Computed values

- AlH3(N(CH3)3) adsorbed on Al/Cu-terminated θ-CuAl2(101): detailed balance with unit sticking on r2SCAN+rVV10//rev-vdW-DF2 (remark: the same calculation in rev-vdW-DF2 missed its lab check on binding energies; a bond is so stretched that an adsorbate may be little more than its pieces) log10 k_des (s⁻¹) at 200 °C 3.0, log10 k_des (s⁻¹) at 300 °C 5.5, log10 k_des (s⁻¹) at 400 °C 7.2
- amorphous In-Ga-Zn oxide (In:Ga:Zn = 3:1:2), O atom (bonded to 2 In and 2 Zn; 2.61 Å from the defect) (the higher in coupling of 2 such) at interstitial H (charge -1; as H on metal; nearest metals In at 1.9 Å, In at 2.0 Å, Zn at 2.3 Å, Zn at 2.8 Å and In at 3.2 Å): LAK on r2SCAN geometries (remark: such values missed their lab check; a learned potential made the glass; usually not the lowest form at this charge) C_Q (e²qQ/h) of ¹⁷O 2.72 MHz
- H2O + GeH(GeH3)(SiH3)2 reaction yielding H2 + Ge(OH)(GeH3)(SiH3)2 in water, 1 M undissociated species in pure water, implicit solvent only: DLPNO-CCSD(T)/CBS//B3LYP-D4 plus ωB97M-V/SMD solvation (remark: checked against only a few measurements) free energy of reaction ΔGr (T = 25 °C) 17.6 kJ mol⁻¹
- HfZrO4 [Pc], F on O's site next to Y on Hf's site, polar orthorhombic phase, Hf and Zr in alternate (001) planes, charge +1, spin 1/2, on the O site with 2 Hf and 1 Zr at a mean 2.11 Å, about C1 symmetry, nucleus: O with 2 Zr at 2.05 to 2.35 Å, 1 Hf at 2.14 Å and 1 O at 2.35 Å, 2.35 Å from the atom with the most spin: r2SCAN on HSE06 geometries (remark: a lower, rearranged state exists; in a test radical the isotropic part was over 25% off the all-electron value) isotropic part of the ¹⁷O hyperfine tensor -52.3 MHz, anisotropic ¹⁷O hyperfine coupling constant b (A∥ = a + 2b) -51.9 MHz